Computed values

At the HSE06 ΔSCF on r2SCAN+rVV10 geometries level, a C atom (bonded to 3 H and C; 1.6 Å above the adsorbate-free surface's top heavy atom) of intact adsorbed AlEt3 on (0001) surface of β-Si₃N₄ with 6.0 F/nm² and 6.0 NH/nm² (areal coverage of 0.67 per square nanometer) (remark: its lab check passed, but had no case like this; at best metastable, as a reacted form is lower) shows a core-level C 1s binding energy (from the vacuum level of the adsorbate-free surface, calibrated to one measured line) of 289.37 eV.
According to B3LYP-D4/C-PCM, the first transition state for hydrolysis of the Si-Ge bond of the SiGe cluster model Si(OH)F₂-GeH₃ in aqueous solution (3 further explicit waters, in pure water, associative path; at this point: Si-O forms and 2 H transfers) has a Si-Ge distance (bond to the leaving group) of 2.403 Å, a magnitude of the imaginary frequency of 496 cm-1, a Si-O distance (forming bond) of 1.808 Å and an angle between the forming bond and the bond to the leaving group of 90 degrees.
According to r2SCAN+rVV10, the reaction Zr-O + HCl → Zr-Cl + H-O of one molecule with one Zr-O bond in amorphous phase of Zr₂Al₂O₇ (one representative site: d(Zr–O) = 2.32 Å, attacked Zr neighbors 8 O, leaving O neighbors 2 Al + 2 Zr, ∠Zr–O–X = 95°, 97°, 107° from this bond) (remark: this method missed its lab check on reaction energies; a learned potential made the glass; other bonds change too; the search is unsure in glasses with a metal; the molecule falls apart with no barrier; the attacked bond doesn't fully break) has a free energy of reaction (each gas at 1 bar, 25 °C) of 2.53 eV, a free energy of reaction (each gas at 1 bar, 400 °C) of 3.17 eV and a free energy of reaction (each gas at 1 bar, 900 °C) of 4.02 eV.
At the r²SCAN level, interstitial H defect near the a-Al₂O₃/β-Ga₂O₃ interface with (-201) orientation (0.2 Å into the β-Ga2O3 from interface 1, bonded to 1 O at charge +1, bonded to 3 Al at charge -1, Fermi level at the VBM of β-Ga2O3, against H2 molecules) (remark: one site in one model; not checked against measurements) shows a formation energy (charge 0) of 2.63 eV and a formation energy (charge -1) of 4.63 eV.
According to r2SCAN+rVV10, tetragonal (P42/nmc) Hf0.5Zr0.5O2 with Al on 3.12% of the cation sites and H on 1.56% of the anion sites (stress-free, one quasi-random Zr16Hf15AlO63H cell) has an effective coordination number of Al of 4.0, a mean bond length of Al of 1.823 Å, an effective coordination number of Hf of 6.6, a mean bond length of Hf of 2.132 Å, an effective coordination number of Zr of 6.6 and a mean bond length of Zr of 2.149 Å.
At the ωB97M-V/SMD//B3LYP-D4 level, the second intermediate in the aqueous cleavage of the Si-N bond of Si(OH)3-N(SiH3)2 (a cluster model of silicon nitride) by H2O2 (keeping its O-O bond) (3 further explicit waters, etchant at 1 mol/L, associative path; at this point: adduct) shows a Si-N Wiberg bond order (bond to the leaving group) of 0.37, an intrinsic atomic orbital charge on the central Si of 1.84 e and an intrinsic atomic orbital charge on the leaving N of -1.10 e.
At the r2SCAN+rVV10 level, a gain peak (mostly the antisymmetric C-H stretch of CH3 bonded to N; the lower in wavenumber of 2 such) in the infrared difference spectrum (after less before, reacting groups only, field normal to the surface, 20 cm-1 line width) of the step Si-H* + Hf(NMe2)4 → Si-Hf(NMe2)3* + HNMe2 on hydrogen-terminated Si-face 4H-SiC(0001) surface (one H on each surface Si) (supercell cross-section 1.0 nm²) (remark: the product may have lower forms) shows a harmonic wavenumber of 2986 cm-1.
At the rev-vdW-DF2 level, solid Gd(hmds)(C5Me5)2 (molecular crystal, space group P-3, 6 formula units per primitive cell, hypothetical packing copied from the La analogue) shows a density of 1.423 g/cm³, a lattice constant a of 17.430 Å and a lattice constant c of 15.647 Å.
At the harmonic transition-state theory on optB88-vdW//rev-vdW-DF2 level, the reaction H2* + Cl* → HCl* + H* on Al-terminated NiAl(100) (remark: the same calculation in rev-vdW-DF2 missed its lab check on barriers; only an estimate, as no saddle converged; a reactant or product has no intact minimum) shows a log10 of the forward rate constant in s⁻¹ (200 °C, per site at unit coverages) of -6.3, a log10 of the forward rate constant in s⁻¹ (300 °C, per site at unit coverages) of -3.5 and a log10 of the forward rate constant in s⁻¹ (400 °C, per site at unit coverages) of -1.5.
At the r²SCAN level, a Pbcn-phase Hf₀.₅Zr₀.₅O₂ supercell with substitutional doping of 6.25 Al per 100 cations and 3.12 F per 100 anions (fully relaxed, single Hf₁₅Zr₁₅Al₂O₆₂F₂ SQS) (remark: not checked against measurements) shows an energy relative to the polar Pca21 phase of 22.6 meV per formula unit.
According to r²SCAN, H interstitial close to the Si(001)/HfSiO₄ interface (in amorphous HfSiO₄, 0.2 Å from interface 1 (HfSiO₄ on the top Si(001) surface), bonded to 1 Si for q = +1 and 1 Si for q = -1) (remark: one site in one model; a metastable level in HSE06; its rebonding leaves an atom further out short of a bond; its depth differs with its charge; the same calculation in HSE06 missed its lab check) has a transition level above valence band of Si (0/-1) of 0.32 eV.
At the harmonic transition-state theory on optB88-vdW//rev-vdW-DF2 level, the surface reaction CHNH₂* → CNH₂* + H* on aluminum-terminated D023-ZrAl₃(110) (remark: the same calculation in rev-vdW-DF2 missed its lab check on barriers) shows a log10 of the forward rate constant in s⁻¹ (200 °C) of 4.9, a log10 of the forward rate constant in s⁻¹ (300 °C) of 6.3, a log10 of the forward rate constant in s⁻¹ (400 °C) of 7.4 and a log10 of the backward rate constant in s⁻¹ (300 °C, per site at unit coverages) of 6.1.
According to PBEsol on r2SCAN geometries, In on Nb's site in amorphous NbN (mean over sites) (remark: not checked against measurements; a learned potential made the glass; some hops differ from the host atom's; sites were chosen for an easy hop of the host's atom) has a binding energy to a neighbouring Nb vacancy (positive if they attract) of 0.37 eV.
According to PBEsol ΔSCF on r2SCAN+rVV10 geometries, a surface Co atom (bonded to 9 Co, and to O of the adsorbate; 0.1 Å above the adsorbate-free surface's top heavy atom; one of 2 alike) beside intact adsorbed tBuCOOH on adsorbate-free Co(0001) (areal coverage of 1.19 per square nanometer) (remark: its lab check passed, but had no case like this; its calibration, in a metal, may not carry over; about the mean of a spin-split line) has a core-level Co 2p3/2 binding energy (from the Fermi level, calibrated to one measured line) of 778.11 eV.
According to r2SCAN+rVV10, the reaction Nb-O + H2 → Nb-H + H-O of one molecule with one Nb-O bond in amorphous phase of Nb₂O₅ (attack on the Nb of one NbO5 unit, at a 1.88 Å bond selected for a low-lying TS and product, leaving O shared by 2 Nb at an angle of 99°) (remark: this method missed its lab check on reaction energies; a learned potential made the glass; other bonds change too; the search is unsure in glasses with a metal; reducing the cations instead may be far more favourable; the attacked bond doesn't fully break) has a reaction energy (from the free gas and the empty glass, negative if favourable) of -0.36 eV.
According to r²SCAN, an O atom (bonded to 1 In and 2 Zn; 2.46 Å from the defect) at an O vacancy (charge 0; the missing O was bonded to 1 In and 3 Zn; nearest metals In at 1.5 Å, Zn at 1.9 Å, Zn at 2.2 Å, Zn at 2.9 Å and Zn at 3.3 Å) in amorphous In-Zn oxide (In:Zn = 1:1) (remark: not checked against measurements; a learned potential made the glass; with the core hole its sign may differ) has an initial-state O 1s binding-energy shift (relative to its element's mean in the defect-free film) of -0.35 eV and an initial-state O 1s binding-energy shift (relative to the same atom without the defect) of 0.15 eV.